DFT results

- substitutional P on the Sc sublattice at the L12 Al<sub>3</sub>Sc Σ11[1-10](113) STGB, one impurity atom per 1.11 nm²: GGA-PBEsol (remark: not checked against measurements; the solute relaxes over 1 Å off that site) min E<sub>seg</sub> vs. substitutional solute in bulk Al<sub>3</sub>Sc (E<sub>seg</sub> < 0: segregation favored) -1.35 eV